DFT results

With PBEsol, we obtain for O on N's site in a stack of monoclinic HfO2(010) between TiN(001) electrodes with 3.7 more O per nm² (4.2 Å into the electrode, measured from interface 1, bonded to 6×Ti, 9.4×10¹³/cm²) (remark: one site in one model) an oxygen Bader charge of -1.41 e. Calculations on a defect pair of P substituting for Ge and a Si vacancy (PGe–VSi) in zinc-blende GeSi (No. 216) (an ordered alloy, charge +1, atom: P with 3 Si at 2.29 to 2.31 Å, part of the defect) with PBEsol ΔSCF on r2SCAN geometries (remark: such values missed their lab check, which had only other elements; one k-point can split like atoms by about 0.3 eV; less sure, as charge may have moved towards the hole) yield a P 2p core-level shift with respect to P_Ge in the +1 charge state of -1.10 eV. With optB88-vdW//rev-vdW-DF2, we obtain for dissociation of adsorbed NH2 into NH* and H* on Si-terminated Mo3Si(110) (remark: not checked against measurements) a reaction energy relative to isolated adsorbed species, without coadsorbate interactions of 0.44 eV. Calculations on Si* + WOCl4* → SiCl* + WOCl3* on Si-terminated tetragonal WSi2(112) with r2SCAN+rVV10//rev-vdW-DF2 (remark: this method puts whole depositions too far uphill; the surface itself rearranges) yield a reaction energy relative to isolated adsorbed species, without coadsorbate interactions of -0.84 eV.